{"compound": "initially bare ZrN(100), after replacing 4.8 N per nm² by 3 F each", "system": "0.84 nm² cell", "method": "RPBE//r2SCAN+rVV10", "remark": "a rebuilt layer, which a real surface needn't reach; its electronic state is in doubt", "work function [eV]": 4.53, "Δφ vs. the unmodified surface [eV]": 2.40}
{"compound": "HfO2 (polar orthorhombic, No. 29) doped with Al and W on 12.5% and 6.25% of the cation sites respectively", "system": "fully relaxed Hf26Al4W2O64 supercell, one special quasi-random structure", "method": "PBEsol", "remark": "not checked against measurements", "lattice constant a [angstrom]": 5.248, "b lattice parameter [angstrom]": 4.968, "lattice parameter c [angstrom]": 5.012}
{"compound": "transfer of one hydrogen atom from SiH2I2* to the surface, leaving SiHI2*, on Cl-modified CoSi(100) (Co/Si-terminated, 8.5 preadsorbed Cl/nm²)", "system": "surface cell area 1.17 nm²", "method": "harmonic transition-state theory on RPBE//rev-vdW-DF2", "remark": "the layer rearranges into a higher form than its reference, and a lower one may exist", "log₁₀ of the reaction probability per gas-surface collision at 300 °C, without blocking by the layer": -34.0}
{"compound": "MgO", "space_group": "Fm-3m", "system": "Al on Mg's site next to Sc on Mg's site, charge +1, spin 1/2, about C2v symmetry, nucleus: Sc with 6 O at 2.13 to 2.20 Å, part of the defect and with the most spin", "method": "HSE06", "remark": "transition-metal guests' couplings missed their lab check; the orbital term is left out, and may be large", "a_iso(⁴⁵Sc) [MHz]": -58.5, "axial ⁴⁵Sc HFC parameter b (A∥ = A_iso + 2b) [MHz]": -35.6}
{"compound": "Si–O bond cleavage in water of the SiON model cluster Si(NH2)3–OSiH3 by OH⁻ accompanied by N(CH3)4⁺", "system": "reactants plus 3 explicit H2O, preformed etchant complex conc. 1 M, associative mechanism", "method": "B3LYP-D4/C-PCM", "remark": "this method missed its lab check", "rise in G at 25 °C evaluated between the same two points as the ωB97M-V barrier [kJ/mol]": 67.0}
{"compound": "gas-phase HBr activation by Co(CO)3 through oxidative addition to yield CoHBr(CO)3", "method": "ωB97X-D3(BJ)", "remark": "the path may end in a higher isomer of the product", "Br···H distance for the cleaved bond in the product [angstrom]": 3.79, "product Mayer bond order for the broken bromine–hydrogen bond": 0.03, "newly formed Co–Br bond distance in the product [angstrom]": 2.35, "Mayer bond order (MBO) of the newly formed Co–Br bond in the product": 0.87, "newly formed Co–H bond distance in the product [angstrom]": 1.48, "Mayer bond order (MBO) of the newly formed Co–H bond in the product": 0.80}
{"compound": "Si(100)-(2×1), with one F on each dimer atom", "system": "C atom (in C5H5N; bonded to H and 2 C; one of 3 alike) of reacted pyridine (inserted into a surface Si-Si bond), coverage 0.85 per nm²", "method": "r2SCAN ΔSCF on r2SCAN+rVV10 geometries", "remark": "not checked against measurements; other products may be lower", "ΔBE(C 1s) relative to C bonded to H and 2 C in gas-phase pyridine, 3-atom average [eV]": -0.67, "initial-state part of the C 1s shift (relative to C bonded to H and 2 C in gaseous pyridine, a mean over 3 such atoms) [eV]": 1.02, "final-state (screening) part of the C 1s shift (relative to C bonded to H and 2 C in gaseous pyridine, a mean over 3 such atoms) [eV]": -1.69}
{"compound": "one adsorbed O atom on an Os(0001) substrate", "method": "RPBE", "remark": "the same calculation in r2SCAN+rVV10 missed its lab check on barriers", "lowest hopping diffusion barrier [eV]": 0.667}
{"compound": "IrAl", "space_group": "Pm-3m, #221", "system": "randomly placed interstitial N atoms, 6.1 for every 100 lattice sites, starting position chosen with an ML potential", "method": "PBEsol", "remark": "the interstitials may not be on their most stable site; many interstitials left their starting site", "crystal density [g/cm^3]": 13.1, "volume change relative to the perfect crystal with the same number of lattice sites (uncertainty at least 0.5 percentage points) [%]": 4.6}
{"compound": "clean β-Mo2N(001) slab", "system": "ordered monolayer of the carboxylic acid C5H10O2 (R-COOH → RCOO* + ½ H2, R = butyl), 5.54 × 10¹⁴ molecules/cm², 1 per cell", "method": "rev-vdW-DF2", "remark": "this kind of calculation missed its lab check; r2SCAN+rVV10's magnetism here may be an artefact", "film thickness from the topmost atom of the uncoated substrate to the topmost atom of the monolayer, ignoring hydrogen [angstrom]": 7.1}
{"compound": "gas-phase dissociative ionization e⁻ + Se(OiPr)2 → Se(OiPr) + OiPr⁺ (rearranged) + 2 e⁻", "method": "PBE0-D3(BJ)//ωB97X-D3(BJ)", "remark": "not checked against measurements", "thermodynamic threshold energy at 0 K [eV]": 8.01}
{"compound": "amorphous indium gallium zinc oxide with an atomic ratio of In:Ga:Zn = 3:2:1", "system": "O atom (neighbours Ga at 1.82 Å (which has 4 O), In at 2.11 Å (5 O), In at 2.12 Å (6 O); 2.75 Å from the defect) at an O vacancy (charge +2; the missing O was bonded to 1 In and 2 Ga; nearest metals In at 2.2 Å, Ga at 2.4 Å, Ga at 3.2 Å, In at 3.7 Å and Ga at 3.8 Å)", "method": "LAK ΔSCF on r2SCAN geometries", "remark": "not checked against measurements; a learned potential made the glass; without the cell's charged background, about 0.2 eV higher per unit of positive charge", "O 1s BE shift vs. mean O BE of the defect-free film [eV]": 0.01}
{"compound": "SiO2/GaN system (polar GaN orientations)", "system": "Ga atom (bonded to 2 N at 1.95 to 1.99 Å and 1 O at 2.22 Å; bonded to the added O; 0.6 Å into the GaN from the interface at the Ga face (0001) of GaN) at an N vacancy with added O (charge 0; spin moment 1 μB; 1.4 Å into the GaN from the interface at the Ga face (0001) of GaN) in a stack", "method": "HSE06 ΔSCF", "remark": "atoms' shifts narrowly missed their lab check; one small model of the interface; the mean of any spin-split line", "shift in the gallium 2p core-electron binding energy from its mean inside the pristine GaN [eV]": 0.35}
{"compound": "reaction MoCp2Cl2(g) + 2 CH3CH2OH(g) → Mo(s) + 2 CpH(g) + 2 CH3CHO(g) + 2 HCl(g)", "method": "ωB97M(2) with measured sublimation enthalpies", "remark": "the same calculation in ωB97M-V missed its lab check", "enthalpy of reaction at 298 K [eV]": 2.69}
{"compound": "a-In-Zn-O (cation ratio In:Zn = 1:2)", "system": "O atom (bonded to 2 In and 2 Zn; 2.90 Å from the defect) at interstitial H (charge +1; as a hydroxyl; nearest metals Zn at 2.4 Å, Zn at 2.4 Å, Zn at 2.5 Å, Zn at 2.6 Å and In at 2.6 Å)", "method": "r²SCAN", "remark": "not checked against measurements; a learned potential made the glass; without the cell's charged background, about 0.2 eV higher per unit of positive charge; with the core hole its sign may differ", "ΔEB(O 1s, initial state) with respect to the pristine-film O average [eV]": 0.14, "initial-state O 1s core-level binding energy shift relative to the same atom in the defect-free structure [eV]": -0.01}
{"compound": "initially unpassivated rhodium (100) surface with sulfur adsorbed to an areal density of 7.0 atoms/nm²", "system": "reaction H2S(g) → S(surface) + H2(g), 1.15 nm² surface cell", "method": "RPBE//r2SCAN+rVV10", "remark": "r2SCAN+rVV10 missed its lab check; its electronic state is in doubt; r2SCAN+rVV10's magnetism here may be an artefact", "integral reaction energy at this coverage, averaged from zero coverage [eV]": -2.15}
{"compound": "low quartz SiO2(10-10) with 7.6 vicinal silanols per square nanometre", "system": "etch step (*O)3Si(OH) + H2O(g) → (*O)2Si(OH)2 + *OH (H2O breaking the Si-O back bond), 1.31 nm² surface cell", "method": "r2SCAN+rVV10", "d(Si–O) of the new bond in the product [angstrom]": 1.63, "d(O–H) of the new bond in the product [angstrom]": 0.97}
{"compound": "O vacancy with added S near the interface of amorphous Al2O3 on β-Ga2O3(-201)", "system": "1.1 Å into the a-Al2O3 from interface 1", "method": "HISS", "remark": "one site in one model; a metastable level in HSE06; the same calculation in HSE06 missed its lab check", "(+1/0) charge-state transition level above the valence-band edge of β-Ga2O3 [eV]": 2.18}
{"compound": "amorphous In-Ga-Zn oxide (In:Ga:Zn = 1:1:4)", "system": "O atom (bonded to 2 In, 1 Ga and 1 Zn; 2.92 Å from the defect) at an O vacancy (charge 0; the missing O was bonded to 2 In and 2 Zn; nearest metals In at 1.5 Å, Zn at 1.8 Å, Zn at 2.2 Å, Ga at 3.0 Å and In at 3.1 Å)", "method": "HSE06 on r2SCAN geometries", "remark": "such values missed their lab check; a learned potential made the glass", "¹⁷O C_Q [MHz]": -1.72}
{"compound": "amorphous indium gallium zinc oxide with an atomic ratio of In:Ga:Zn = 1:2:1", "system": "Zn atom (bonded to 4 O; 3.96 Å from the defect) at an O vacancy holding two H (charge 0; as two H on metals; the missing O was bonded to 2 Ga and 1 Zn; nearest metals Zn at 1.7 Å, Ga at 1.9 Å, Ga at 2.1 Å, Ga at 3.1 Å and Zn at 3.3 Å)", "method": "r²SCAN", "remark": "not checked against measurements; a learned potential made the glass; with the core hole its sign may differ", "ΔEB(Zn 1s, initial state) with respect to the pristine-film Zn average [eV]": 0.00, "initial-state Zn 1s core-level binding energy shift relative to the same atom in the defect-free structure [eV]": 0.07}
{"compound": "Cp adsorbed on Al-terminated NiAl(100)", "method": "rev-vdW-DF2", "net Bader charge of the adsorbate [e]": -2.03, "ΔΦ_ads at an area of 1.0 nm² per adsorbate [eV]": -0.26, "harmonic ν_max of the adsorbate [1/cm]": 3078}
{"compound": "silicon-rich hydrogenated amorphous silicon nitride (SiN:H) with 13% H (modelled as Si52N56H16)", "system": "one Ar atom, at one cell's lowest site, centred 2.57 Å from the nearest atom of the undisturbed glass, closest contact Ar to H 2.66 Å", "method": "rev-vdW-DF2 on r2SCAN+rVV10 geometries", "remark": "not checked against measurements; the glass is a bond-switching model", "solution energy (relative to the free gas, negative if bound) [eV]": -0.15}
{"compound": "ZrF4 in amorphous form", "system": "reaction Zr* + 4 F* + pyridine(g) → Zr vacancy + ZrF4(py)(g) (py = pyridine) at a top Zr atom (originally bonded to 6 F), 1.39 nm² surface cell", "method": "rev-vdW-DF2//r2SCAN+rVV10", "remark": "not checked against measurements; one site of one small amorphous model", "energy change of the overall reaction per etched atom [eV]": 1.39}
{"compound": "monoclinic HfO2(001) hydroxylated to 7.6 bridged OH groups/nm²", "system": "C atom (bonded to 2 H, C and S) of intact adsorbed EtSH, 0.95 nm⁻² coverage", "method": "r2SCAN+rVV10", "d(C–H) [angstrom]": 1.09, "interatomic distance between bonded C atoms [angstrom]": 1.52, "d(C–S) [angstrom]": 1.83, "Δz above the uppermost heavy atom of the adsorbate-free surface [angstrom]": 2.4}